AgCd2InSe4 [I-42m], Ag on Cd's site; r2SCAN+rVV10 with HSE06 band edges; number of unpaired electrons in the 0 charge state: 1; number of unpaired electrons in the -1 charge state: 0.00
Bi4S5Se [#12]; r2SCAN+rVV10; formation enthalpy: -0.3 eV/atom
m-HfO2, complex formed by a lutetium dopant on a hafnium site and a copper interstitial (Lu(Hf)–Cu(i)); HSE06; net spin moment at charge +2: 0 μB; net spin moment at charge +1: 1 μB; net spin moment at charge 0: 0 μB; net spin moment at charge -2: 0 μB
ScF3 [Pm-3m], F vacancy; r2SCAN with HSE06 band edges; ZPL energy for hole capture by the 0 charge state: 6.99 eV; reorganisation energy λ for hole capture by a centre of charge 0: 1.92 eV; avg. phonon energy (h⁺ capture at q = 0): 52 meV; HR factor S, lower limit (h⁺ capture, charge state 0): 36.8; crossing-point barrier for nonradiative multiphonon hole capture by the center in charge state 0: 3.34 eV; peak photon energy emitted if hole capture by the 0 charge state is radiative: 5.07 eV
β-Ga2O3 [#12], complex formed by a beryllium dopant on a gallium site and a nitrogen dopant on an oxygen site (Be(Ga)–N(O)); HSE06 (remark: Be_Ga–N_O(+2) has rearranged away from the named sites; the host may rearrange around Be_Ga–N_O(+2); Be_Ga–N_O(+1) is lower with its parts further apart); ε(2+/+) − E_v: 1.61 eV; E_c − ε(2+/+): 2.57 eV
sinoite (N2OSi2), complex formed by an oxygen antisite on the nitrogen site and a hydrogen interstitial (O(N)–H(i)); r2SCAN; metastable ε(+/0) − E_v: -0.09 eV; metastable ε(0/-) − E_v: 5.81 eV
Gd7O12 [#148]; r2SCAN; formation enthalpy: -3.3 eV/atom
O6PdSe2(010) [#14], top layer O, then O, Se, O and Pd; r2SCAN; perpendicular relaxation of the outermost oxygen atoms away from the slab's central plane: 0.33 angstrom
orthorhombic N2SiZn [#33], one silicon and one zinc atom with their lattice sites swapped, charge: 0; r2SCAN; E_f (close antisite pair): 2.95 eV
O14P5Y [#15], nitrogen dopant on an oxygen site (N(O)), 8f lattice site located at 0.24, 0.24, 0.64; r2SCAN with HSE06 band edges (remark: further charges may be stable); ε(0/-) − E_v: 2.18 eV; E_c − ε(0/-): 5.32 eV
AlO4V2(101) [#141], top layer a half layer of V, then Al; r2SCAN; local moment on the vanadium atoms nearest the surface: 1.82 μB
Ag2GeTe3 [Cmc21], (110) surface, ending in GeTe2 over Ag, from the bulk band edges; r2SCAN+rVV10; EA: 4.8 eV
hexagonal antiperovskite Ba3NSb, chromium dopant on a barium site (Cr(Ba)); r2SCAN+rVV10 with HSE06 band edges (remark: further charges may be stable); number of unpaired electrons in the +2 charge state: 2; number of unpaired electrons in the +1 charge state: 3; number of unpaired electrons in the 0 charge state: 4
AlIn7P8 [#216], phosphorus self-interstitial (P(i)); HSE06; ε(0/-) − E_v: 1.38 eV; E_c − ε(0/-): 0.32 eV
Si-I, complex formed by substitutional gallium and substitutional sulfur (Ga(Si)–S(Si)); r2SCAN; binding energy (energy released on pairing) for Ga(Si)^- + S(Si)^2+ -> (Ga(Si)–S(Si))^+: 1.46 eV; binding energy (energy released on pairing) for Ga(Si)^- + S(Si)^+ -> (Ga(Si)–S(Si))^0: 1.05 eV
γ-Ge3N4(110), top layer a half layer of N, then a half layer of Ge, a half layer of N and Ge2N2; r2SCAN; height of occupied surface states above the valence-band maximum (VBM): 1.03 eV; onset of empty surface states below the bulk CB edge: 0.96 eV; mean tensile surface stress (τ_11 + τ_22)/2: -0.5 N/m